{"compound": "Ca2ZnTe2S", "space_group": "No. 71", "method": "hybrid DFT (HSE06)", "theoretical smallest direct gap [eV]": 2.300}